compound & case & method & remark & result \\
\hline
bare hexagonal La₂O₃(0001) & ordered monolayer of the thiol C10H5F17S (R-SH → RS* + H*, R = 1H,1H,2H,2H-perfluorodecyl, H* on a surface anion) & BEEF-vdW on rev-vdW-DF2 geometries & not checked against measurements; a small difference, which magnifies errors; at one density or more, includes a rearrangement of the surface & reaction energy per additional molecule as coverage goes from 2.49 to 2.99 nm⁻² (negative if favourable) -1.1 eV; reaction energy per additional molecule as coverage goes from 2.99 to 3.74 nm⁻² (negative if favourable) -2.6 eV \\
alpha-cristobalite SiO₂ (101) surface carrying 4.9 × 10¹⁴ single silanols/cm² & band of the O-H stretch of OH bonded to two Hf (one mode per cell) at the reacting site after the step Hf-O-H* + Hf(NMe2)4 → Hf-O-Hf(NMe2)3* + HNMe2 (earlier: HfCl4 binds at O-H and loses Cl as HCl, then H2O replaces the grafted group's Cl with OH, releasing HCl (three times)), supercell cross-section 1.6 nm² & r²SCAN+rVV10 & not checked against measurements; the product may have lower forms & absolute IR intensity A per cell (E-field perpendicular to the surface) 1.3 km/mol \\